{"formula": "clean Pt(111) surface", "case": "reaction SiMe2(NMe2)2 → C6H17N2Si* + H* (by C-H scission; SiMe2(NMe2)2 = bis(dimethylamino)dimethylsilane), 1.07 nm² supercell", "xc": "r2SCAN+rVV10", "remark": "its electronic state is in doubt", "dTS(C–H) of the bond cleaved in the reaction [Å]": 1.38, "lower bound on ν_imag of the transition state [cm⁻¹]": 794, "ΔZPE‡ relative to the separated reactants [eV]": -0.07}
{"formula": "interstitial B at the coincidence interface of C54 TiSi2(001) with two sheets of graphene", "case": "most stable site, one solute atom per 0.59 nm², matched at 1:4 surface cells, rotated by 0.1°, graphene strained by -2.8% and -3.4%, with a the shortest axis and c the longest", "xc": "r2SCAN+rVV10", "remark": "an idealized interface, with no sites tried inside the graphene", "minimum B-Si distance from the solute [Å]": 1.97, "minimum B-Ti distance from the solute [Å]": 2.31, "Bader charge on the B solute atom [e]": -2.38, "boron solute atomic volume from Voronoi analysis [Å3]": 9.3}
{"formula": "gaseous ZrBr⁺", "case": "triplet, cation of: zirconium monobromide", "xc": "ωB97X-D3(BJ)", "distance between the zirconium and bromine atoms [Å]": 2.374}
{"formula": "w-ZnO:Cd with Cd at 25% of cation sites", "case": "(0001)-oriented film at -1% biaxial strain, single Zn₃₆Cd₁₂O₄₈ special quasirandom structure", "xc": "r2SCAN meta-GGA", "remark": "the same calculation in HSE06 missed its lab check", "computed VBM–CBM gap (counting any defect levels) [eV]": 0.79}
{"formula": "a-Si₃N₄ with 4.3 NH₂/nm² and 4.3 NH/nm²", "case": "Si atom (bonded to 4 F, and to N of the surface) of intact adsorbed SiF4, θ = 0.86 nm⁻²", "xc": "r2SCAN on r2SCAN+rVV10 geometries", "remark": "one small patch, and a learned potential made the glass; the surface is metastable, as it has a lower form; at best metastable, as a reacted form is lower", "ground-state Bader charge of Si [e]": 3.25, "Bader charge of Si with the core hole (hole charge included) [e]": 3.46, "Bader electron gain ΔN of the adsorbate in response to core ionization (overestimates the transferred charge)": 0.31}
{"formula": "hydroxylated α-Al₂O₃(0001) (15.3 bridging OH/nm²)", "case": "band of the bend of OH bonded to two Al and Hf (mixed with the rock of CH3 bonded to O; the highest in wavenumber of 3 such; one mode per cell) at the reacting site after the step O-H* + Hf(MeCp)2Me(OMe) → O-Hf(MeCp)2(OMe)* + CH4, cell area 1.4 nm²", "xc": "DFT (PBEsol)", "remark": "not checked against measurements; the product may have lower forms", "infrared band strength per cell for out-of-plane polarisation [km/mol]": 1.2}
{"formula": "amorphous TiO₂ with 4.1 OH/nm²", "case": "reaction O-H* + MoO2(acac)2 → O-MoO(OH)(acac)2* (MoO2(acac)2 = bis(acetylacetonato)dioxomolybdenum), at a gas pressure of 10 Pa, in a 1.46 nm² simulation cell", "xc": "transition-state theory on r2SCAN+rVV10", "remark": "this method missed its lab check on sticking probabilities; a higher saddle may lie on the way; a lower path may exist; a lower, reacted state exists; one patch of a glass that a learned potential made; the product can fall back, so it assumes a further step that takes 1 s; with estimated vibrations", "log10 of the net rate per site in s⁻¹ at 150 °C, ignoring competing reactions": -7.2, "log10 of the net rate per site in s⁻¹ at 250 °C, ignoring competing reactions": -6.4, "log10 of the net rate per site in s⁻¹ at 350 °C, ignoring competing reactions": -8.1, "log10 of the net rate per site in s⁻¹ at 450 °C, ignoring competing reactions": -9.4}
{"formula": "tetragonal molybdenum disilicide", "sg": "No. 139", "case": "hydrogen atoms inserted at random interstitial positions, 12.2 defects per 100 lattice sites", "xc": "DFT (PBEsol)", "atomic RMSD from ideal lattice sites [Å]": 0.09, "largest principal strain against the perfect crystal at equal volume (in any cell, uncertain by up to 2 points) [%]": 0.2, "average number of silicon atoms coordinating an interstitial": 2.1, "average number of molybdenum atoms coordinating an interstitial": 2}
{"formula": "monoclinic hafnium dioxide", "case": "Ni interstitial defect, net charge 0 e", "xc": "r2SCAN meta-GGA", "q_Bader(O) for one atom 1.9 Å from the defect center (lower of 2 distinct values at this distance) [e]": -1.33, "O QTAIM charge (single atom, 1.9 Å from the defect centre, higher-valued of 2 site types there) [e]": -1.26, "Bader charge on a single O atom at 2.0 Å from the defect centre [e]": -1.30, "Bader charge on a single O atom at 2.3 Å from the defect centre [e]": -1.36, "Hf Bader charge averaged over 2 atoms located 2.6 Å from the center of the defect [e]": 2.58, "Hf Bader charge averaged over 3 atoms located 2.7 Å from the center of the defect [e]": 2.60}
{"formula": "amorphous In-Ga-Zn oxide (In:Ga:Zn = 3:2:1)", "case": "O atom (neighbours Ga at 1.92 Å (which has 3 O), In at 2.16 Å (5 O), Zn at 2.19 Å (5 O), In at 2.32 Å (6 O); 3.04 Å from the defect) at an O vacancy holding one H (charge 0; as H on metal; the missing O was bonded to 2 In, 1 Ga and 1 Zn; nearest metals Ga at 1.9 Å, In at 2.4 Å, Zn at 2.5 Å, In at 2.6 Å and In at 3.6 Å)", "xc": "r2SCAN meta-GGA", "remark": "not checked against measurements; a learned potential made the glass; it may ionize in a larger cell; this form is never the stable one in HSE06", "isotropic component of the ¹⁷O hyperfine tensor [MHz]": -38.8, "smallest-magnitude principal component of the oxygen-17 hyperfine interaction [MHz]": -30.9, "principal ¹⁷O hyperfine coupling constant of intermediate magnitude [MHz]": -31.5, "largest-magnitude ¹⁷O A-tensor principal component [MHz]": -54.1}
{"formula": "amorphous InGaZnO4 of low density (5.53 g/cm³)", "case": "In atom (bonded to 6 O at 2.15 to 2.45 Å), defect-free, quenched sample 6", "xc": "HSE06 on r2SCAN geometries", "remark": "such values missed their lab check, which had only other elements; a learned potential made the glass", "quadrupole coupling constant C_Q of ¹¹⁵In [MHz]": 225}
{"formula": "hexagonal indium(III) nitride", "sg": "No. 186", "case": "a+c mixed-character threading dislocation, 1/3⟨11-23⟩ dislocation on (11̄00), line parallel to [0001], energetically preferred core among those found, dipole separation 19 Å", "xc": "r2SCAN meta-GGA", "remark": "not checked against measurements; the cell has little or no gap, so it may not be converged; the lowest core is split in two, so its energy depends on the cell", "core energy per unit length for a core radius of b, averaged over the two unlike cores [eV/Å]": 1.503, "average dislocation energy per unit length for two non-identical cores, core and elastic terms included [eV/Å]": 2.464}
{"formula": "the reaction Co(CH3NC(CH3)NCH2)* → Co* + CH3NC(CH3)NCH2* on Co(0001)", "xc": "r2SCAN+rVV10//rev-vdW-DF2", "remark": "the same calculation in rev-vdW-DF2 missed its lab check", "activation energy (Ea) relative to the adsorbed reactant state [eV]": 0.68}
{"formula": "SnO₂ (space group P42/mnm) with 3.12% of the Sn atoms replaced by Nb (8.6×10²⁰ cm⁻³)", "case": "neutral dopants on a regular lattice, r2SCAN cell of the dopant-free crystal, SOC off", "xc": "LAK on r2SCAN geometries", "remark": "not checked against measurements; dopant states pin the Fermi level, so the carrier count is an estimate", "mean energy of the second-lowest majority-spin Nb d level in the conduction band (above the valence band edge) [eV]": 4.43, "bottom of the second-lowest majority-spin Nb d level in the conduction band (above the valence band edge) [eV]": 4.16, "top of the second-lowest majority-spin Nb d level in the conduction band (above the valence band edge) [eV]": 4.58, "filling of the second-lowest majority-spin Nb d level in the conduction band [%]": 0.0, "share on Nb of the second-lowest majority-spin Nb d level in the conduction band [%]": 71}
{"formula": "the gas-phase oxidative addition PtCl2(CO) + CH3CH2I → Pt(C2H5)Cl2I(CO)", "xc": "ωB97M-V//ωB97X-D3(BJ)", "remark": "this method missed its lab check on activation energies; backside and radical paths weren't searched", "enthalpy of activation at 298 K (singlet pathway, from separated reactants) [kJ mol⁻¹]": 3.5}
{"formula": "V_O in a-In-Zn-O (In:Zn = 1:5)", "case": "S6 (150-atom structural model)", "xc": "r2SCAN + transition-state theory", "remark": "a learned potential made the glass; not checked against measurements", "log₁₀(D / cm² s⁻¹) at 100 °C for EF = E_CBM, including trapping at q = 0": -15.5, "log₁₀(D / cm² s⁻¹) at 200 °C for EF = E_CBM, including trapping at q = 0": -12.6, "log₁₀(D / cm² s⁻¹) at 300 °C for EF = E_CBM, including trapping at q = 0": -10.8, "log₁₀(D / cm² s⁻¹) at 400 °C for EF = E_CBM, including trapping at q = 0": -9.5}
{"formula": "S + Au system (two neutral atoms in free space)", "case": "head-on impact, CM-frame energies, lowest electronic state obtained", "xc": "scalar-relativistic r2SCAN", "remark": "not checked against measurements", "distance of closest approach at 1000 eV [Å]": 0.599, "distance of closest approach at 3000 eV [Å]": 0.4205}
{"formula": "monoclinic zirconium oxide", "case": "Ru interstitial defect, lowest-energy state along the hop path", "xc": "r2SCAN meta-GGA", "remark": "a rival form or path lies close; an unsure charge correction; not checked against measurements", "relaxation volume ΔV_rel of the +4 charge state, Fermi energy at the valence band edge [Å3]": 9.0, "Ω_rel for q = +4 with EF at the conduction-band minimum [Å3]": 9.5}
{"formula": "H loss from adsorbed CH₃CH₂CH₂ to give CH₃CH₂CH* and H* on β-Mo₂N(001) with Mo/N termination", "xc": "harmonic transition-state theory on optB88-vdW//rev-vdW-DF2", "remark": "the same calculation in rev-vdW-DF2 missed its lab check on barriers", "log10 k_fwd (s⁻¹) at 200 °C": 7.3, "log10 k_fwd (s⁻¹) at 300 °C": 8.3, "log10 k_fwd (s⁻¹) at 400 °C": 8.9, "lg(k_rev/s⁻¹) at 300 °C, site-normalised, unit coverages": 6.2}
{"formula": "Si₃Ge:Te (P-4m2, [Te] = 7.5×10²⁰ cm⁻³, 6.25% of Ge sites)", "case": "neutral dopants arranged periodically in an ordered alloy, fixed undoped r2SCAN cell, without spin-orbit interaction", "xc": "TASK on r2SCAN geometries", "remark": "the same calculation in HSE06 missed its lab check", "electron optical mass parallel to c for the rigid-band host at equal carrier concentration [mₑ]": 0.487, "in-plane (⊥ c) electron optical mass for the rigid-band host at equal carrier concentration [mₑ]": 0.438}
{"formula": "the reaction N(CH3)2* → CH3NCH2* + H* on Al-terminated Al3Ta(110)", "xc": "harmonic transition-state theory on rev-vdW-DF2", "remark": "this method missed its lab check on barriers", "log10 k_fwd (s⁻¹) at 200 °C": -0.1, "log10 k_fwd (s⁻¹) at 300 °C": 2.3, "log10 k_fwd (s⁻¹) at 400 °C": 4.0, "lg(k_rev/s⁻¹) at 300 °C, site-normalised, unit coverages": 9.9}
{"formula": "Si–O bond cleavage in Si(OH)₃-OB(OH)₂ (a borosilicate glass cluster model) by HF₂⁻ in aqueous solution", "case": "with 3 extra explicit water molecules and 1 M etchant, via an associative route", "xc": "PBE0-D3(BJ)/SMD//B3LYP-D4", "remark": "this method missed its lab check", "relative Gibbs energy of the post-reaction complex (25 °C, separated reactants as zero) [kJ mol⁻¹]": -13.4}
{"formula": "HCN(a) → CN(a) + H(a) on the Si-terminated (111) face of NiSi₂", "xc": "r2SCAN+rVV10//rev-vdW-DF2", "remark": "the same calculation in rev-vdW-DF2 missed its lab check", "activation energy (Ea) relative to the adsorbed reactant state [eV]": 0.77, "transition-state energy referenced to the vapour-phase reactant [eV]": -0.12}
{"formula": "TS2 of the aqueous SiF₃-GeH₃ + F⁻ reaction (Si–Ge cleavage, cluster model of SiGe)", "case": "3 further explicit waters, etchant at 1 mol/L, associative path; at this point: Si-O forms", "xc": "B3LYP-D4/C-PCM", "length of the Si–Ge bond to the leaving group [Å]": 2.404, "magnitude of the imaginary vibrational frequency [cm⁻¹]": 73, "Si-O distance (forming bond) [Å]": 2.671, "bond angle between the attacking and departing groups [°]": 79}